compound & space group & system & theory & remark & substitution energy E_sub [eV] \\
\hline
AgHg₂InS₄ & Cm, #8 & Sb dopant on a Hg site (site 1 of 2), site fraction 1/8 & DFT-LDA & doubtful: it includes the strain energy of another functional's geometry & 1.02 \\
KTlTe₂ & I4/mcm, #140 & In dopant on a Tl site, site fraction 1/8 & MACE-MPA-0 (machine-learned potential) & - & -0.63 \\
Ga7AlP2As6 & R3m & Ge substituting for Ga (site 6 of 7), 1 in 21 & SOGGA & doubtful: it includes the strain energy of another functional's geometry & 1.38 \\
SrLa₂Ag₂Al₇ & C2/m, #12 & In dopant on an Ag site, site fraction 1/6 & HSE06 hybrid DFT & - & 0.16 \\
TiPdSi & Pnma, #62 & Nb dopant on a Ti site, site fraction 1/8 & HSE06 hybrid DFT & doubtful: it includes the strain energy of another functional's geometry & 0.44 \\
Ga₃AlAs₂Sb₂ & C2, #5 & Zn dopant on a Ga site (site 2 of 2), site fraction 1/12 & HSE06 hybrid DFT & doubtful: it includes the strain energy of another functional's geometry & 0.85 \\
BaPtGaSn₂ & I4mm, #107 & Eu dopant on a Ba site, site fraction 1/5 & DFT (PBEsol) & - & 0.19 \\
Fe5B2Si & I4/mcm & Ni substituting for Fe (3-fold site), 1 in 20 & DFT (PBEsol) & doubtful: it relaxed to a cell whose proportions differ from the given one's by over 8% & 0.16 \\
GeSi₁₁ & P31m, #157 & Sb dopant on a Si site (site 5 of 5), site fraction 1/66 & SevenNet-0 (machine-learned potential) & - & 0.28 \\
WMoSe2Te2 & P-3m1 & V substituting for W, 1 in 6 & DFT-LDA & doubtful: it includes the strain energy of another functional's geometry & -0.63 \\
Sc₃SnO & C2/m, #12 & Bi dopant on a Sn site, site fraction 1/6 & r2SCAN meta-GGA & - & 0.68 \\
SrAuSi & P-6m2, #187 & Pb dopant on a Si site, site fraction 1/8 & TM & doubtful: it includes the strain energy of another functional's geometry & 0.45 \\